Simulation summary

compound  system  method  remark  segregation energy at the most stable site, relative to a substitutional site in bulk RuAl (negative = favorable segregation) [eV]
Al-substituting Ru at the [001] symmetric tilt Σ5 (310) grain boundary in CsCl-type RuAl  one antisite atom per 0.84 nm²  PBEsol  not checked against measurements  -0.72